Calculated properties

At the HSE level, LiCu2BiS4 (space group #121) (-0.75% biaxial strain parallel to (001)) shows a lowest Γ-point phonon frequency excluding acoustic modes (imaginary reported as negative) of 68.81 cm-1.

According to N12, LiCd2AlSe4 (space group #121) has a lowest Γ-point phonon frequency excluding acoustic modes (imaginary reported as negative) of 55.05 cm-1, an average ε∞ of 5.925 and a directionally averaged long-wavelength refractive index of 2.434.

According to HSE, HfSnSi2CGe3 (space group Cm) has a lowest Γ-point phonon frequency excluding acoustic modes (imaginary reported as negative) of 47.29 cm-1.

At the GFN1-xTB (tight binding) level, ordered AlP0.8As0.2 (space group #44) shows a lowest Γ-point phonon frequency excluding acoustic modes (imaginary reported as negative) of 75.18 cm-1.

At the GGA-PBEsol level, Ag2TeI4 (space group #87) shows a lowest Γ-point phonon frequency excluding acoustic modes (imaginary reported as negative) of 34.13 cm-1, an average ε∞ of 7.321 and a directionally averaged long-wavelength refractive index of 2.706.

At the MACE-MPA-0 (machine-learned potential) level, Cs2CdZrO4 (space group I-4) shows a lowest Γ-point phonon frequency excluding acoustic modes (imaginary reported as negative) of 45.05 cm-1.

According to rVV10, CoSiSO2 (space group #26) (under an applied pressure of 4 GPa) has a lowest Γ-point phonon frequency excluding acoustic modes (imaginary reported as negative) of 120.0 cm-1.

According to r²SCAN, CoPt (space group #51) has a lowest Γ-point phonon frequency excluding acoustic modes (imaginary reported as negative) of 70.44 cm-1.

At the PET-OMAD-S (machine-learned potential) level, Mg2Y3Sc (space group P4/mmm) shows a lowest Γ-point phonon frequency excluding acoustic modes (imaginary reported as negative) of 79.94 cm-1.

According to GGA-PBEsol, ordered Mg0.25Hg0.5Zn0.25S (space group #160) has a lowest Γ-point phonon frequency excluding acoustic modes (imaginary reported as negative) of 22.14 cm-1.

According to PET-OMat-S (machine-learned potential), PtAgCu2 (space group P2/m) has a lowest Γ-point phonon frequency excluding acoustic modes (imaginary reported as negative) of 56.64 cm-1.

At the r²SCAN level, Na2LaBiTeS3 (space group #6) (-0.5% [001] uniaxial strain) shows a lowest Γ-point phonon frequency excluding acoustic modes (imaginary reported as negative) of 48.86 cm-1, an average ε∞ of 6.708 and a directionally averaged long-wavelength refractive index of 2.590.

At the r²SCAN level, Ti4WCo3 (space group #123) shows a lowest Γ-point phonon frequency excluding acoustic modes (imaginary reported as negative) of 70.86 cm-1.

At the EAM (force field) level, D022 TaAl3 (+1% biaxial strain parallel to (001)) shows a lowest Γ-point phonon frequency excluding acoustic modes (imaginary reported as negative) of 116.2 cm-1.

At the r²SCAN level, Ca4Ag3AuP4 (space group #44) shows a lowest Γ-point phonon frequency excluding acoustic modes (imaginary reported as negative) of 54.12 cm-1.

According to GGA-PBEsol, VNi5 (space group P4/mmm) has a lowest Γ-point phonon frequency excluding acoustic modes (imaginary reported as negative) of 114.3 cm-1.

At the PET-MAD-S 1.6 (machine-learned potential) level, La2Y2PSbBi2 (space group P2/m) (+2.4% biaxial strain in the (100) plane, other dimensions held) shows a lowest Γ-point phonon frequency excluding acoustic modes (imaginary reported as negative) of 46.16 cm-1.

At the GGA-PBEsol level, SrCoO6I (space group #149) shows a lowest Γ-point phonon frequency excluding acoustic modes (imaginary reported as negative) of 124.0 cm-1.

At the LDA level, CdHfN2 (space group #166) shows a lowest Γ-point phonon frequency excluding acoustic modes (imaginary reported as negative) of 65.80 cm-1.

At the r²SCAN level, Ca2NI (space group P63/mmc) shows a lowest Γ-point phonon frequency excluding acoustic modes (imaginary reported as negative) of 52.33 cm-1, an average ε∞ of 5.163, a directionally averaged long-wavelength refractive index of 2.272 and a double refraction (ne − no) of 0.011.

According to PET-MAD-S 1.6 (machine-learned potential), YAlCO (space group P63mc) has a lowest Γ-point phonon frequency excluding acoustic modes (imaginary reported as negative) of 104.2 cm-1, a lattice thermal conductivity at 300 K, averaged over x, y and z of 18.61 W/(m·K), a lattice contribution to the thermal conductivity normal to the c axis at 300 K of 18.46 W/(m·K), a lattice thermal conductivity κL along c at 300 K of 18.90 W/(m·K) and a lattice thermal conductivity (κxx + κyy + κzz)/3 at 300 K with one isotope per element of 18.62 W/(m·K).

According to MACE-MPA-0 (machine-learned potential), Cd4Zn3S6Se (space group #160) (under an applied pressure of 3 GPa) has a lowest Γ-point phonon frequency excluding acoustic modes (imaginary reported as negative) of 20.52 cm-1.

At the GGA-PBEsol level, Ta5Cr (space group #12) (-1% [001] uniaxial strain) shows a lowest Γ-point phonon frequency excluding acoustic modes (imaginary reported as negative) of 102.6 cm-1.

At the r²SCAN+D3(BJ) level, Sb2Se2Te (space group #160) (+2.4% [1-100] uniaxial strain) shows a lowest Γ-point phonon frequency excluding acoustic modes (imaginary reported as negative) of 41.74 cm-1.